Computed values

compound  space group  method  remark  mixing enthalpy with respect to Fm-3m K2WCl6 and Fm-3m K2WBr6 [meV per atom]
WK2Br3Cl3  Fmm2  DFT (PBE)  doubtful: the cell and its end members may not have kept one structure  2.608